Simulation summary

ScTiInAl (I4/mmm) was studied in r2SCAN meta-GGA, where its magnetic moment equals 0.5 μ_B/atom.

GdYIr3Ga (R3m, rhombohedral) (external pressure of 4 GPa) was studied in DFT (PBEsol), where its magnetic moment equals 1.2 μ_B/atom.

ZnVF6 (R-3m, rhombohedral) was studied in WC, where its magnetic moment equals 0.1 μ_B/atom.

Within HSE06 hybrid DFT, Mg2YFe2 (I4/mmm) is found to have a magnetic moment of 1.0 μ_B/atom.

Fe2Pd3Cu (P4/mmm, tetragonal) (at the lattice parameters of Fe2Pd3Au) was studied in r2SCAN+SOC, where its magnetic moment equals 1.2 μ_B/atom.

Within DFT (PBEsol), CaFe2Al3 (P4/mmm, tetragonal) (remark: doubtful: it relaxed to a cell whose proportions differ from the given one's by over 8%) is found to have a magnetic moment of 0.2 μ_B/atom.

Within DFT (PBEsol), Zr2CrN (P-3m1, trigonal) is found to have a magnetic moment of 0.0 μ_B/atom.

Within TASK, CdMnTe2 (Pmm2, orthorhombic) (remark: not the ground state) is found to have a magnetic moment of 1.2 μ_B/atom.

V2CrS6 (P-31m, trigonal) was studied in HSE12, where its magnetic moment equals 0.5 μ_B/atom.

Within r2SCAN+rVV10, Rh2Ni3 (Immm, orthorhombic) (biaxially strained by -1% in the (100) plane) is found to have a magnetic moment of 0.9 μ_B/atom.

Within r2SCAN meta-GGA, CoPt4Cd (P4/mmm, tetragonal) is found to have a magnetic moment of 0.5 μ_B/atom.

CuCdZnO3 (P-3m1, trigonal) was studied in r2SCAN+rVV10, where its magnetic moment equals 0.2 μ_B/atom.